Simulation summary

Task: estimate the PBE+U+D3(BJ) result for RbCuH₂O₂ (No. 5).
Answer: average electron effective mass 0.71 mₑ

Q: What does PBE give for In₂Pb (No. 225) (at the lattice parameters of Mg₂Pb)?
A: The avg. Fermi velocity vF is 9.781 10⁵ m/s.